Computed values

trigonal Mo2ZrO8 [P-3m1, No. 164]
functional: r2SCAN+D3(BJ)
calculated band gap E_g: 3.6 eV

monoclinic GaZn2AgSe4 [Pm, No. 6]
functional: SG4
calculated band gap E_g: 0.0 eV

tetragonal Zr2N2O [I4/mmm, No. 139]
functional: evGW@r2SCAN
calculated band gap E_g: 3.0 eV

Rb2MnI6 [Fm-3m], on the lattice of K2MnI6
functional: DFT-r2SCAN
calculated band gap E_g: 0.0 eV

orthorhombic Ni3Sr4As [Pmm2, No. 25], keeping the Sr4Ni3P lattice
functional: HISS+SOC
calculated band gap E_g: 0.0 eV

orthorhombic SnCdCu2Se4 [Fmm2, No. 42]
functional: DFT-HSE06
calculated band gap E_g: 0.6 eV
lab value: SnCdCu2Se4 (tetragonal, I-42m): band gap 0.89 eV

Nb5CN4 [R-3m], at 15 GPa
functional: DFT-PBEsol
calculated band gap E_g: 0.0 eV

rhombohedral Nb2Ta2SiC2 [R3m, No. 160]
functional: MS2
calculated band gap E_g: 0.0 eV

cubic BiRbCs2F6 [Fm-3m, No. 225]
functional: CAM-B3LYP
calculated band gap E_g: 9.1 eV

trigonal Al4CuNi [P3m1, No. 156], -3% biaxial strain in (10-10), no Poisson relaxation
functional: optB88-vdW
calculated band gap E_g: 0.0 eV

YGaH4F2 [I4/mmm]
functional: B3PW91
calculated band gap E_g: 3.7 eV

Pb3Mg3SSe5 [P3m1], +1.5% shear strain between [0001] and [1-100]
functional: vdW-DF2
calculated band gap E_g: 0.7 eV

Sc2ZrTaN4 [P2/m], +1.5% uniaxial strain along [001]
functional: DFT-PBEsol
calculated band gap E_g: 0.0 eV

orthorhombic Ba4TeSI2 [Imma, No. 74]
functional: DFT-HSE06
calculated band gap E_g: 0.0 eV

orthorhombic Ge3Se2S [Amm2, No. 38], -1.6% (001) biaxial strain
functional: DFT-HSE06
calculated band gap E_g: 0.0 eV

BaPtGe2 [R-3m], on the lattice of BaNiGe2
functional: optB88-vdW
calculated band gap E_g: 0.0 eV